When Ga on P's site in zinc-blende GaP [F-43m] (charge +1, spin 3/2, about Td symmetry, nucleus: P with 4 Ga at 2.35 to 2.36 Å, 7.72 Å from the atom with the most spin, mean of 12 alike) is calculated with DD-PBE0 on HSE06 geometries (remark: the ground state is unsure; the isotropic part lacks core polarization), the isotropic ³¹P hyperfine coupling constant is 6.72 MHz and the b(³¹P) (A∥ = a + 2b) is 2.05 MHz.